We ran transition-state theory on r²SCAN+rVV10 on one adsorbed Mg atom on an Cu(110) substrate (remark: this method missed its lab check on barriers; only a scale, as the barrier is under 3 kT) and found that its rate per path of hopping in the easiest direction (250 °C) is 1.6e+11 s⁻¹ and its rate per path of hopping in the easiest direction (400 °C) is 3e+11 s⁻¹.
We ran transition-state theory on RPBE with PBEsol's prefactor on a single V adatom on Ti(0001) (remark: the same calculation in r2SCAN+rVV10 missed its lab check on barriers; only a scale, as the barrier is under 3 kT) and found that its rate per path of hopping in the easiest direction (25 °C) is 5.6e+11 s⁻¹, its rate per path of hopping in the easiest direction (100 °C) is 7.3e+11 s⁻¹, its rate per path of hopping in the easiest direction (250 °C) is 9.9e+11 s⁻¹ and its rate per path of hopping in the easiest direction (400 °C) is 1.2e+12 s⁻¹.